the reaction CH3OH* → CH2OH* + H* on Ru(0001) precovered with 3.1 Me-amd per nm² (1.59 nm² cell, Me-amd: N,N'-dimethylacetamidinate) was studied in harmonic transition-state theory on optB88-vdW//rev-vdW-DF2 (remark: the same calculation in rev-vdW-DF2 missed its lab check on clean surfaces' barriers), where its log10 of the forward rate constant in s⁻¹ (200 °C) equals 1.8, its log10 of the forward rate constant in s⁻¹ (300 °C) equals 3.3, its log10 of the forward rate constant in s⁻¹ (400 °C) equals 4.3, its log10 of the backward rate constant in s⁻¹ (300 °C, per site at unit coverages) equals 4.7 and its log10 of the reaction probability per collision from the gas (300 °C, if the layer doesn't block it) equals -9.0.

the reaction Ni(tmeda)Cl2* → NiCl2* + tmeda* on Al/Ni-terminated NiAl(110) precovered with 6.1 Cl per nm² (1.64 nm² cell, tmeda: tetramethylethylenediamine) was studied in harmonic transition-state theory on rev-vdW-DF2 (remark: this method missed its lab check on clean surfaces' barriers; the barrier may be too high, as the path starts above the reactants' lowest state; the search may have missed a lower arrangement of the layer; the path may rise further; only an estimate, as no saddle converged; may be too fast, as any rise to the separated fragments isn't counted), where its log10 of the forward rate constant in s⁻¹ (200 °C) equals 4.9, its log10 of the forward rate constant in s⁻¹ (300 °C) equals 6.2 and its log10 of the forward rate constant in s⁻¹ (400 °C) equals 7.2.

the reaction CH3CH(CH3)OH* → CH3CH(CH3)O* + H* on Pt(111) was studied in harmonic transition-state theory on rev-vdW-DF2 (remark: this method missed its lab check on barriers), where its log10 of the forward rate constant in s⁻¹ (200 °C) equals 5.4, its log10 of the forward rate constant in s⁻¹ (300 °C) equals 6.5, its log10 of the forward rate constant in s⁻¹ (400 °C) equals 7.4, its log10 of the backward rate constant in s⁻¹ (300 °C, per site at unit coverages) equals 9.3 and its log10 of the reaction probability per collision from the gas (300 °C) equals -3.8.

AlI₃(ads) → AlI₂(ads) + I(ads) on Al-terminated Al₃Ti(110), CH₃CH(CH₃)O-precovered at 3.6 nm⁻² (simulation cell of 1.4 nm² in the surface plane) was studied in harmonic transition-state theory on r2SCAN+rVV10//rev-vdW-DF2 (remark: the same calculation in rev-vdW-DF2 missed its lab check on clean surfaces' barriers; the layer rearranges into a higher form than its reference, and a lower one may exist; an adsorbed state may be short-lived; it may split as it lands; the saddle has no imaginary mode on a rigid slab; may be too fast, as any rise to the separated fragments isn't counted), where its log10 of the forward rate constant in s⁻¹ (200 °C) equals 11.9, its log10 of the forward rate constant in s⁻¹ (300 °C) equals 11.8 and its log10 of the forward rate constant in s⁻¹ (400 °C) equals 11.8.

Within harmonic transition-state theory on rev-vdW-DF2, CH₃C(O)₂CHC(CH)O* → CH₃C(O)₂CHC(C)O* + H* on Rh(100) (remark: this method missed its lab check on barriers) is found to have a log10 of the forward rate constant in s⁻¹ (200 °C) of 7.2, a log10 of the forward rate constant in s⁻¹ (300 °C) of 8.3, a log10 of the forward rate constant in s⁻¹ (400 °C) of 9.1 and a log10 of the backward rate constant in s⁻¹ (300 °C, per site at unit coverages) of 6.1.

the reaction NH3* → NH2* + H* on Ir(111) precovered with 2.9 CH2CHCH2 per nm² (1.03 nm² cell) was studied in harmonic transition-state theory on r2SCAN+rVV10//rev-vdW-DF2 (remark: the same calculation in rev-vdW-DF2 missed its lab check on clean surfaces' barriers), where its log10 of the forward rate constant in s⁻¹ (200 °C) equals 2.0, its log10 of the forward rate constant in s⁻¹ (300 °C) equals 3.8, its log10 of the forward rate constant in s⁻¹ (400 °C) equals 5.1, its log10 of the backward rate constant in s⁻¹ (300 °C, per site at unit coverages) equals 3.0 and its log10 of the reaction probability per collision from the gas (300 °C, if the layer doesn't block it) equals -4.4.

the reaction Al(CH3)3* → Al(CH3)2* + CH3* on Al-terminated RuAl(100) precovered with 1.9 PF3 per nm² (1.07 nm² cell) was studied in harmonic transition-state theory on rev-vdW-DF2 (remark: this method missed its lab check on clean surfaces' barriers; an adsorbed state may be short-lived), where its log10 of the forward rate constant in s⁻¹ (200 °C) equals 5.6, its log10 of the forward rate constant in s⁻¹ (300 °C) equals 7.0 and its log10 of the forward rate constant in s⁻¹ (400 °C) equals 7.9.

the reaction Ti(N(CH3)2)2Cl2* → Ti(N(CH3)2)2Cl* + Cl* on Al-terminated γ-TiAl(110) precovered with 6.6 H per nm² (simulation cell of 1.37 nm² in the surface plane) was studied in harmonic transition-state theory on optB88-vdW//rev-vdW-DF2 (remark: the same calculation in rev-vdW-DF2 missed its lab check on clean surfaces' barriers; the layer rearranges into a lower form than its reference; counts from the reactant's rearranged layer; may be too fast, as any rise to the separated fragments isn't counted), where its log10 of the forward rate constant in s⁻¹ (200 °C) equals 7.8, its log10 of the forward rate constant in s⁻¹ (300 °C) equals 8.8 and its log10 of the forward rate constant in s⁻¹ (400 °C) equals 9.5.

Within harmonic transition-state theory on RPBE//rev-vdW-DF2, the reaction Ti(N(CH3)2)Cl* → TiCl* + N(CH3)2* on Si/Ti-terminated C54-TiSi2(131) (axes a < b < c) (remark: the saddle has no imaginary mode on a rigid slab) is found to have a log10 of the forward rate constant in s⁻¹ (200 °C) of 0.1, a log10 of the forward rate constant in s⁻¹ (300 °C) of 2.3, a log10 of the forward rate constant in s⁻¹ (400 °C) of 3.9 and a log10 of the backward rate constant in s⁻¹ (300 °C, per site at unit coverages) of 9.6.

Within harmonic transition-state theory on r2SCAN+rVV10//rev-vdW-DF2, HfH(NH)Cl* dissociation into HfHCl* and NH* on the Hf/N-terminated HfN(100) surface (remark: the same calculation in rev-vdW-DF2 missed its lab check on barriers) is found to have a log10 of the forward rate constant in s⁻¹ (200 °C) of -12.7, a log10 of the forward rate constant in s⁻¹ (300 °C) of -8.2, a log10 of the forward rate constant in s⁻¹ (400 °C) of -5.0 and a log10 of the backward rate constant in s⁻¹ (300 °C, per site at unit coverages) of 7.4.

Within harmonic transition-state theory on r2SCAN+rVV10//rev-vdW-DF2, the reaction Mo(CH2CHCH2)Cp(CO)2* → Mo(cyclo[CCHCHCHCH])(CH2CHCH2)(CO)2* + H* on Mo(110) precovered with 9.1 CO per nm² (1.75 nm² cell) (remark: the same calculation in rev-vdW-DF2 missed its lab check on clean surfaces' barriers; the barrier may be far too high, as the path may not begin at the reactant's lowest pose; may be too fast, as any rise to the separated fragments isn't counted) is found to have a log10 of the forward rate constant in s⁻¹ (200 °C) of -9.2, a log10 of the forward rate constant in s⁻¹ (300 °C) of -5.1 and a log10 of the forward rate constant in s⁻¹ (400 °C) of -2.3.

the surface reaction SiI₂N(C(CH₃)(NCH₃))(CH₃)(ads) → Me-amd(ads) + SiI₂(ads) on CoSi₂(110) (Co/Si termination) (Me-amd: N,N'-dimethylacetamidinate) was studied in harmonic transition-state theory on rev-vdW-DF2 (remark: this method missed its lab check on barriers), where its log10 of the forward rate constant in s⁻¹ (200 °C) equals 7.5, its log10 of the forward rate constant in s⁻¹ (300 °C) equals 8.4 and its log10 of the forward rate constant in s⁻¹ (400 °C) equals 9.0.

Within harmonic transition-state theory on rev-vdW-DF2, H₂* → 2 H* on Si-terminated NiSi₂(111) with 13.0 Si atoms per nm² preadsorbed (simulation cell of 1.15 nm² in the surface plane) (remark: this method missed its lab check on clean surfaces' barriers; the surface itself rearranges) is found to have a log10 of the forward rate constant in s⁻¹ (200 °C) of 4.3, a log10 of the forward rate constant in s⁻¹ (300 °C) of 5.3, a log10 of the forward rate constant in s⁻¹ (400 °C) of 6.0, a log10 of the backward rate constant in s⁻¹ (300 °C, per site at unit coverages) of 3.5 and a log10 of the reaction probability per collision from the gas (300 °C) of -6.4.

Within harmonic transition-state theory on RPBE//rev-vdW-DF2, the reaction Zn(C₂H₅)(dmap)* → Zn(C₂H₅)* + dmap* on Ni(111) (dmap: 1-dimethylamino-2-propoxide) is found to have a log10 of the forward rate constant in s⁻¹ (200 °C) of 12.3, a log10 of the forward rate constant in s⁻¹ (300 °C) of 12.4, a log10 of the forward rate constant in s⁻¹ (400 °C) of 12.5, a log10 of the backward rate constant in s⁻¹ (300 °C, per site at unit coverages) of 8.7 and a log10 of the reaction probability per collision from the gas (300 °C) of -4.3.

the reaction Al(CH₃CH(CH₂)CH₃)2I* → Al(CH₃CH(CH₂)CH₃)2* + I* on Al/Cu-terminated η2-CuAl(001) (axes b < c < a) was studied in harmonic transition-state theory on rev-vdW-DF2 (remark: this method missed its lab check on barriers), where its log10 of the forward rate constant in s⁻¹ (200 °C) equals 11.0, its log10 of the forward rate constant in s⁻¹ (300 °C) equals 11.4, its log10 of the forward rate constant in s⁻¹ (400 °C) equals 11.6, its log10 of the backward rate constant in s⁻¹ (300 °C, per site at unit coverages) equals 10.8 and its log10 of the reaction probability per collision from the gas (300 °C) equals 0.0.

SiCl₂F₂* → SiClF₂* + Cl* on Si/Ti-terminated Ti₅Si₃(0001) was studied in harmonic transition-state theory on optB88-vdW//rev-vdW-DF2 (remark: the same calculation in rev-vdW-DF2 missed its lab check on barriers; the program warned about an electronic state; the barrier may be too low, as DFT didn't follow the whole path; it probably has a faster way to split), where its log10 of the forward rate constant in s⁻¹ (200 °C) equals 10.3, its log10 of the forward rate constant in s⁻¹ (300 °C) equals 10.8, its log10 of the forward rate constant in s⁻¹ (400 °C) equals 11.1, its log10 of the backward rate constant in s⁻¹ (300 °C, per site at unit coverages) equals -4.8 and its log10 of the reaction probability per collision from the gas (300 °C) equals 0.0.

Within harmonic transition-state theory on optB88-vdW//rev-vdW-DF2, the reaction AlH(iPr-amd)* → AlH* + iPr-amd* on Co(0001) (iPr-amd: N,N'-diisopropylacetamidinate) (remark: the same calculation in rev-vdW-DF2 missed its lab check on barriers) is found to have a log10 of the forward rate constant in s⁻¹ (200 °C) of 6.9, a log10 of the forward rate constant in s⁻¹ (300 °C) of 8.0 and a log10 of the forward rate constant in s⁻¹ (400 °C) of 8.7.

Within harmonic transition-state theory on RPBE//rev-vdW-DF2, the reaction SiH₃Cl* → SiH₂Cl* + H* on Ni/Si-terminated NiSi(111) precovered with 1.9 (Cp) per nm² (simulation cell of 1.54 nm² in the surface plane) (remark: an adsorbed state may be short-lived; the surface itself rearranges; the reactant is unbound in this method, so this means little) is found to have a log10 of the forward rate constant in s⁻¹ (200 °C) of 11.0, a log10 of the forward rate constant in s⁻¹ (300 °C) of 11.2 and a log10 of the forward rate constant in s⁻¹ (400 °C) of 11.4.

the cleavage of SiH₃CH₃* into SiH₂CH₃* and H* on the (100) face of Co/Si-terminated CoSi predosed with 1.3 iPr-amd per square nanometre (1.56 nm² cell, iPr-amd: N,N'-diisopropylacetamidinate) was studied in harmonic transition-state theory on optB88-vdW//rev-vdW-DF2 (remark: the same calculation in rev-vdW-DF2 missed its lab check on clean surfaces' barriers; it may split as it lands), where its log10 of the forward rate constant in s⁻¹ (200 °C) equals 11.2, its log10 of the forward rate constant in s⁻¹ (300 °C) equals 11.6 and its log10 of the forward rate constant in s⁻¹ (400 °C) equals 11.8.

MeCp–SiCl bond breaking, cyclo[C(CH₃)(SiCl)CHCHCHCH]* → (MeCp)* + SiCl*, on Si-terminated HfSi (210) (lattice parameters b < c < a) was studied in harmonic transition-state theory on RPBE//rev-vdW-DF2 (remark: a lower path, on which other bonds change too, may exist), where its log10 of the forward rate constant in s⁻¹ (200 °C) equals 6.5, its log10 of the forward rate constant in s⁻¹ (300 °C) equals 7.7, its log10 of the forward rate constant in s⁻¹ (400 °C) equals 8.5 and its log10 of the backward rate constant in s⁻¹ (300 °C, per site at unit coverages) equals 5.3.

SiICH₃(ads) → CH₃(ads) + SiI(ads) on ZrSi₂(021) (Si termination, axis order c < a < b) was studied in harmonic transition-state theory on optB88-vdW//rev-vdW-DF2 (remark: the same calculation in rev-vdW-DF2 missed its lab check on barriers), where its log10 of the forward rate constant in s⁻¹ (200 °C) equals -2.1, its log10 of the forward rate constant in s⁻¹ (300 °C) equals 0.4, its log10 of the forward rate constant in s⁻¹ (400 °C) equals 2.2 and its log10 of the backward rate constant in s⁻¹ (300 °C, per site at unit coverages) equals -3.7.

Within harmonic transition-state theory on RPBE//rev-vdW-DF2, the reaction SiCl4* → SiCl3* + Cl* on Si-terminated tetragonal MoSi2(112) precovered with 8.1 CO per nm² (1.24 nm² cell) (remark: the surface itself rearranges; the layer rearranges into a lower form than its reference; an adsorbed state may be short-lived; the layer has a lower arrangement that the search missed; counts from the reactant's rearranged layer; the top may be too high, as its layer is in a higher form than the reactant's; may include a further rebuilding of the surface; may be too fast, as any rise to the separated fragments isn't counted; the reactant is unbound in this method, so this means little) is found to have a log10 of the forward rate constant in s⁻¹ (200 °C) of -3.8, a log10 of the forward rate constant in s⁻¹ (300 °C) of -1.0 and a log10 of the forward rate constant in s⁻¹ (400 °C) of 0.9.

the reaction Al(CH3CH(CH2)CH3)3I* + Cu* → Al(CH3CH(CH2)CH3)2I* + Cu(CH3CH(CH2)CH3)* on Al/Cu-terminated θ-CuAl2(101) was studied in harmonic transition-state theory on r2SCAN+rVV10//rev-vdW-DF2 (remark: the same calculation in rev-vdW-DF2 missed its lab check on barriers), where its log10 of the forward rate constant in s⁻¹ (200 °C, per site at unit coverages) equals 3.8, its log10 of the forward rate constant in s⁻¹ (300 °C, per site at unit coverages) equals 5.3 and its log10 of the forward rate constant in s⁻¹ (400 °C, per site at unit coverages) equals 6.4.

the reaction CHCC* → CH* + C2* on Sc/Si-terminated ScSi(010) (axes c < a < b) was studied in harmonic transition-state theory on optB88-vdW//rev-vdW-DF2 (remark: the same calculation in rev-vdW-DF2 missed its lab check on barriers), where its log10 of the forward rate constant in s⁻¹ (200 °C) equals -1.9, its log10 of the forward rate constant in s⁻¹ (300 °C) equals 0.6, its log10 of the forward rate constant in s⁻¹ (400 °C) equals 2.4 and its log10 of the backward rate constant in s⁻¹ (300 °C, per site at unit coverages) equals 2.7.

SiH₃CH₃* dissociation into SiH₂CH₃* and H* on Si-terminated TaSi₂(101̄2) with 6.5 preadsorbed I atoms per nm² (simulation cell of 1.53 nm² in the surface plane) was studied in harmonic transition-state theory on r2SCAN+rVV10//rev-vdW-DF2 (remark: the same calculation in rev-vdW-DF2 missed its lab check on clean surfaces' barriers; the surface itself rearranges; an adsorbed state may be short-lived; the barrier may be far too high, as the path may not begin at the reactant's lowest pose; the layer rearranges into a higher form than its reference, and a lower one may exist; the search may have missed a lower arrangement of the layer; the barrier may be far too high, as the top wasn't joined to the reactant; getting through the layer probably has a higher barrier; no saddle, as the path falls straight to the products), where its log10 of the forward rate constant in s⁻¹ (200 °C) equals -3.4, its log10 of the forward rate constant in s⁻¹ (300 °C) equals -1.2 and its log10 of the forward rate constant in s⁻¹ (400 °C) equals 0.4.